compound; system; method; result
gaseous ZnEt2⁺; doublet, cation of: diethylzinc (DEZ); ωB97X-D3(BJ); zero-point energy EZP 3.454 eV
gaseous Ta(NMe2)2⁻; triplet, anion of: bis(dimethylamido)tantalum; ωB97X-D3(BJ); zero-point energy EZP 4.388 eV
gaseous OsOCl3; name: trichlorooxoosmium; ωB97X-D3(BJ); "zero-point energy EZP 0.186 eV; lowest harmonic vibrational frequency 69 cm^-1; maximum harmonic wavenumber ν̃_max 1069 cm^-1"
gaseous Ta(NtBu)(NH2)⁺; doublet, cation of: amido(tert-butylimido)tantalum; ωB97X-D3(BJ); zero-point energy EZP 4.174 eV